Computed values

We ran GGA-PBEsol on the band of the O-H stretch of weakly hydrogen-bonded OH bonded to Si (the higher in wavenumber of 2 such; 4 modes per cell) on α-cristobalite SiO2(101) with 4.9 single silanols per nm² (1.6 nm² cell) (remark: not checked against measurements) and found that its per-cell infrared absorption intensity for light polarized normal to the surface is 4.5 km/mol.